crystal & system & functional & remark & interatomic distance between bonded O and Si atoms [Å] & r(O_surf–Hf_ads) [Å] \\
\hline
α-cristobalite SiO$_{2}$(101) with 4.9 Q³ silanols/nm² & surface O atom (bonded to Si, and to Hf of the adsorbate; 0.3 Å below the adsorbate-free surface's top heavy atom) beside the adsorbed product of the step Hf-O-H* + LaCp3 → Hf-O-La(C5H5)2* + CpH (earlier: HfCl4 binds at O-H and loses Cl as HCl, then H2O replaces the grafted group's Cl with OH, releasing HCl (three times)), surface coverage 0.61 nm⁻² & r2SCAN+rVV10 & the product may have lower forms & 1.61 & 1.94 \\